First-principles data

## amorphous InGaZnO4 of low density (5.24 g/cm³), O atom (bonded to 2 In, 1 Ga and 1 Zn; 3.63 Å from the defect) at an O vacancy holding one H (charge -1; as H on metal; the missing O was bonded to 1 In, 1 Ga and 1 Zn; nearest metals In at 1.5 Å, Ga at 1.7 Å, Zn at 1.9 Å, Zn at 3.4 Å and Zn at 3.4 Å)
r2SCAN results
remark: not checked against measurements; a learned potential made the glass; metals trap two of the electrons, and in HSE06 such forms are almost never as stable as charge +1; without the cell's charged background, about 0.2 eV higher per unit of positive charge; with the core hole its sign may differ
O 1s BE shift (initial state only) vs. mean O BE of the defect-free film: 0.00 eV
O 1s binding energy shift in the initial-state approximation, relative to the same atom without the defect: 0.05 eV